Computed values

Task: estimate the r2SCAN result for an O atom (bonded to 3 In at 2.06 to 2.13 Å) in a-InGaO (In:Ga = 3:1) (defect-free, quenched sample 6) (remark: such values missed their lab check; a learned potential made the glass).
Answer: ¹⁷O C_Q 4.59 MHz and asymmetry parameter η of the electric field gradient tensor 0.16